Task: estimate the PBEsol+U result for FeCrF6 [R-3, rhombohedral] (remark: not the ground state; doubtful: it includes the strain energy of another functional's geometry).
Answer: mixing enthalpy with respect to R-3c CrF3 and R-3c FeF3 -6.126 meV/atom